Computed values

According to r2SCAN meta-GGA, monoclinic Ag₂In₂GeS₆ (space group Cc) (remark: signs depend on the cell's orientation) has an e11 coefficient of 0.06 C m⁻², an e12 coefficient of -0.08 C m⁻², an e13 coefficient of -0.10 C m⁻², an e15 coefficient of 0.01 C m⁻², an e24 coefficient of 0.13 C m⁻² and an e26 coefficient of -0.13 C m⁻².
According to r2SCAN meta-GGA, tetragonal ordered PtSe₀.₂₅S₀.₇₅ (space group P-4m2) (remark: signs depend on the cell's orientation) has an e15 coefficient of -0.07 C m⁻² and an e31 coefficient of 0.02 C m⁻².
At the r2SCAN meta-GGA level, monoclinic TlZnPO₄ (space group P2₁) (remark: signs depend on the cell's orientation) shows an e34 coefficient of -0.06 C m⁻² and an e36 coefficient of -0.01 C m⁻².
According to r2SCAN meta-GGA, orthorhombic Ca₅Al₆O₁₄ (space group Cmc2₁) (remark: signs depend on the cell's orientation) has an e15 coefficient of -0.17 C m⁻², an e24 coefficient of -0.04 C m⁻², an e31 coefficient of 0.06 C m⁻², an e32 coefficient of -0.11 C m⁻² and an e33 coefficient of -0.04 C m⁻².
According to r2SCAN meta-GGA, tetragonal Sc₂VO₄(AsO₄) (space group I-4m2) (remark: signs depend on the cell's orientation) has an e15 coefficient of -0.13 C m⁻² and an e31 coefficient of 0.34 C m⁻².
At the r2SCAN+rVV10 and r2SCAN level, monoclinic In₃AsP₂ (space group Cc) (remark: signs depend on the cell's orientation) shows an e11 coefficient of 0.00 C m⁻², an e12 coefficient of 0.00 C m⁻², an e13 coefficient of 0.00 C m⁻², an e15 coefficient of 0.00 C m⁻², an e24 coefficient of 0.00 C m⁻² and an e26 coefficient of 0.00 C m⁻².
According to r2SCAN meta-GGA, orthorhombic AgAlS₂ (space group Pna2₁) (remark: signs depend on the cell's orientation) has an e15 coefficient of 0.16 C m⁻², an e24 coefficient of 0.18 C m⁻², an e31 coefficient of 0.21 C m⁻², an e32 coefficient of 0.17 C m⁻² and an e33 coefficient of -0.35 C m⁻².
According to r2SCAN+rVV10 and r2SCAN, monoclinic AsS₂ (space group P2₁) (remark: signs depend on the cell's orientation) has an e14 coefficient of 0.01 C m⁻², an e16 coefficient of 0.00 C m⁻², an e21 coefficient of 0.03 C m⁻², an e22 coefficient of -0.10 C m⁻², an e23 coefficient of -0.03 C m⁻² and an e25 coefficient of -0.01 C m⁻².
According to r2SCAN+rVV10 and r2SCAN, Ag2CdSiTe3Se (space group Cm) (remark: signs depend on the cell's orientation) has an e31 coefficient of -0.13 C m⁻², an e32 coefficient of 0.11 C m⁻², an e33 coefficient of -0.03 C m⁻² and an e35 coefficient of 0.01 C m⁻².
At the r2SCAN+rVV10 and r2SCAN level, monoclinic Zn₂Sn₂As₃P (space group C2) (remark: signs depend on the cell's orientation) shows an e14 coefficient of -0.02 C m⁻², an e16 coefficient of 0.04 C m⁻², an e21 coefficient of 0.07 C m⁻², an e22 coefficient of 0.02 C m⁻², an e23 coefficient of 0.01 C m⁻² and an e25 coefficient of -0.04 C m⁻².
At the r2SCAN meta-GGA level, rhombohedral Mg₃Ga₂S₆ (space group R3) (remark: signs depend on the cell's orientation) shows an e11 coefficient of -0.08 C m⁻², an e14 coefficient of 0.02 C m⁻², an e15 coefficient of -0.18 C m⁻², an e22 coefficient of 0.00 C m⁻², an e31 coefficient of -0.17 C m⁻² and an e33 coefficient of 0.23 C m⁻².
At the r2SCAN+rVV10 and r2SCAN level, triclinic ZnInGaTe₂Se₂ (space group P1) (remark: signs depend on the cell's orientation) shows an e11 coefficient of -0.05 C m⁻², an e12 coefficient of -0.02 C m⁻², an e13 coefficient of -0.03 C m⁻², an e14 coefficient of 0.10 C m⁻², an e15 coefficient of -0.06 C m⁻² and an e16 coefficient of 0.01 C m⁻².
According to PBEsol+U, triclinic Cu₅Sc₅O₁₃ (space group P1) (remark: signs depend on the cell's orientation) has an e21 coefficient of 0.02 C m⁻², an e22 coefficient of 0.39 C m⁻², an e23 coefficient of 0.19 C m⁻², an e24 coefficient of -0.28 C m⁻², an e25 coefficient of 0.25 C m⁻² and an e26 coefficient of 0.04 C m⁻².
According to r2SCAN+rVV10 and r2SCAN, monoclinic Ag₂Al₂Te₃Se (space group C2) (remark: signs depend on the cell's orientation) has an e34 coefficient of 0.10 C m⁻² and an e36 coefficient of 0.11 C m⁻².
At the r2SCAN and HSE06 level, chalcopyrite-type AgFeS₂ (remark: signs depend on the cell's orientation) shows an e14 coefficient of 0.17 C m⁻² and an e36 coefficient of 0.14 C m⁻².
According to r2SCAN meta-GGA, triclinic ordered Hf₀.₈₇₅Ti₀.₁₂₅O₂ (space group P1) (remark: signs depend on the cell's orientation) has an e21 coefficient of 2.24 C m⁻², an e22 coefficient of 2.46 C m⁻², an e23 coefficient of 3.55 C m⁻², an e24 coefficient of 0.27 C m⁻², an e25 coefficient of -0.37 C m⁻² and an e26 coefficient of 0.14 C m⁻².
According to r2SCAN+U and HSE06, Zn2Co3O8 (space group P63mc) (remark: signs depend on the cell's orientation) has an e15 coefficient of 0.03 C m⁻², an e31 coefficient of 0.23 C m⁻² and an e33 coefficient of 0.05 C m⁻².
At the r2SCAN meta-GGA level, trigonal BaGe₄O₉ (space group P321) (remark: signs depend on the cell's orientation) shows an e11 coefficient of -0.11 C m⁻² and an e14 coefficient of 0.04 C m⁻².
At the r2SCAN meta-GGA level, monoclinic Na₂ZnSi₃O₈ (space group P2₁) (remark: signs depend on the cell's orientation) shows an e34 coefficient of 0.03 C m⁻² and an e36 coefficient of 0.07 C m⁻².
According to r2SCAN meta-GGA, monoclinic Ba₂TeO₅ (space group C2) (remark: signs depend on the cell's orientation) has an e34 coefficient of 0.11 C m⁻² and an e36 coefficient of 0.02 C m⁻².
According to r2SCAN meta-GGA, lithium niobate-type MgTiO₃ (remark: signs depend on the cell's orientation) has an e15 coefficient of 2.28 C m⁻², an e22 coefficient of 0.90 C m⁻², an e31 coefficient of 0.55 C m⁻² and an e33 coefficient of 2.03 C m⁻².
At the r2SCAN+rVV10 and r2SCAN level, orthorhombic Ba₂ScGaS₅ (space group Cmc2₁) (remark: signs depend on the cell's orientation) shows an e15 coefficient of 0.05 C m⁻², an e24 coefficient of -0.04 C m⁻², an e31 coefficient of -0.02 C m⁻², an e32 coefficient of 0.29 C m⁻² and an e33 coefficient of -0.12 C m⁻².
At the r2SCAN meta-GGA level, cubic Na₃SbS₃ (space group P2₁3) (remark: signs depend on the cell's orientation) shows an e14 coefficient of 0.14 C m⁻².
At the r2SCAN meta-GGA level, monoclinic Ca₂YSbO₆ (space group Pc) (remark: signs depend on the cell's orientation) shows an e11 coefficient of 0.09 C m⁻², an e12 coefficient of 0.24 C m⁻², an e13 coefficient of 0.10 C m⁻², an e15 coefficient of 0.40 C m⁻², an e24 coefficient of -0.24 C m⁻² and an e26 coefficient of 0.05 C m⁻².
At the r2SCAN and HSE06 level, Na6CoSe4 (space group P63mc) (remark: signs depend on the cell's orientation) shows an e15 coefficient of 0.11 C m⁻², an e31 coefficient of 0.16 C m⁻² and an e33 coefficient of -0.46 C m⁻².
At the r2SCAN+U and HSE06 level, monoclinic Ca₂Mn₂Si₄O₁₁(OH)₄·2H₂O (space group C2) (remark: signs depend on the cell's orientation) shows an e14 coefficient of 0.07 C m⁻², an e16 coefficient of 0.05 C m⁻², an e21 coefficient of -0.06 C m⁻², an e22 coefficient of 0.08 C m⁻², an e23 coefficient of 0.05 C m⁻² and an e25 coefficient of 0.13 C m⁻².
According to r2SCAN meta-GGA, rhombohedral Cu₃NbSeS₃ (space group R3m) (remark: signs depend on the cell's orientation) has an e15 coefficient of -0.06 C m⁻², an e22 coefficient of -0.10 C m⁻², an e31 coefficient of -0.07 C m⁻² and an e33 coefficient of 0.07 C m⁻².
At the r2SCAN+rVV10 and r2SCAN level, SbPS (space group P1) (remark: signs depend on the cell's orientation) shows an e31 coefficient of -0.10 C m⁻², an e32 coefficient of 0.08 C m⁻², an e33 coefficient of 0.49 C m⁻², an e34 coefficient of -0.05 C m⁻², an e35 coefficient of -0.08 C m⁻² and an e36 coefficient of 0.03 C m⁻².
At the r2SCAN+rVV10 and r2SCAN level, SrAg2TeSe (space group P3m1) (remark: signs depend on the cell's orientation) shows an e15 coefficient of 0.05 C m⁻², an e22 coefficient of -0.15 C m⁻², an e31 coefficient of 0.09 C m⁻² and an e33 coefficient of 0.09 C m⁻².
According to r2SCAN+rVV10 and r2SCAN, monoclinic Ta₃SBr₇ (space group Cm) (remark: signs depend on the cell's orientation) has an e31 coefficient of 0.05 C m⁻², an e32 coefficient of 0.04 C m⁻², an e33 coefficient of -0.20 C m⁻² and an e35 coefficient of -0.01 C m⁻².
At the r2SCAN meta-GGA level, La2AgInS5 (space group Cmc21) (remark: signs depend on the cell's orientation) shows an e15 coefficient of 0.20 C m⁻², an e24 coefficient of -0.41 C m⁻², an e31 coefficient of 0.22 C m⁻², an e32 coefficient of 0.21 C m⁻² and an e33 coefficient of -0.71 C m⁻².
According to r2SCAN+rVV10 and r2SCAN, rhombohedral ordered Hg₀.₂Cd₀.₈Se (space group R3m) (remark: signs depend on the cell's orientation) has an e15 coefficient of -0.14 C m⁻², an e22 coefficient of -0.21 C m⁻², an e31 coefficient of -0.14 C m⁻² and an e33 coefficient of 0.27 C m⁻².